Calculated properties

We ran r2SCAN+rVV10 on the reaction [C6H4N3]* + HfCl4 → Cl* + [C6H4N3]HfCl3 at a full inhibitor layer of benzotriazole (bound by benzotriazole + NH2* → C6H4N3* + NH3; 3.4 per nm²) on non-crystalline Si3N4 with 4.3 surface NH2 and 4.3 surface NH per square nanometer (in-plane cell area 1.16 nm²) (remark: one patch of a glass that a learned potential made; the slab has a lower form) and found that its reacting Hf-N distance at the transition state is 2.41 Å, its reacting Cl-Si distance at the transition state is 2.30 Å, its reacting Hf-Cl distance at the transition state is 2.62 Å and its reacting N-Si distance at the transition state is 2.52 Å.